AuBe5-type UPt$_5$ | BEEF-vdW | electronic DOS in a window of about ±0.4 eV centered on the Fermi energy: 1.367 states/eV per atom | spin polarization near E$_F$: 61.77 % | largest single-site spin moment (m$_{max}$): 1.084 μB
Ni$_6$GaAl$_5$ in Cmmm, #65 | LDA | electronic DOS in a window of about ±0.4 eV centered on the Fermi energy: 0.453 states/eV per atom
NaCl-type InP, Cl$_{\mathrm{P}}$, 1/16 substitution | r2SCAN | electronic DOS in a window of about ±0.4 eV centered on the Fermi energy: 0.368 states/eV per atom
Zr2S3 in P-31c, neutral Zr interstitial, 40-atom cell | LDA | electronic DOS in a window of about ±0.4 eV centered on the Fermi energy: 0.549 states/eV per atom
LaPt2Al3 in P6/mmm, neutral Pt-on-Al antisite, 36-atom cell | PBEsol | electronic DOS in a window of about ±0.4 eV centered on the Fermi energy: 0.533 states/eV per atom
TiB$_2$ in P-3m1, #164 | r2SCAN | electronic DOS in a window of about ±0.4 eV centered on the Fermi energy: 0.130 states/eV per atom
Al$_5$N$_4$As in Cm, #8 | LDA | electronic DOS in a window of about ±0.4 eV centered on the Fermi energy: 0.092 states/eV per atom
L12 TaCo$_3$ in Pm-3m, #221, In$_{\mathrm{Co}}$, 1/24 substitution | HSE06 | electronic DOS in a window of about ±0.4 eV centered on the Fermi energy: 0.372 states/eV per atom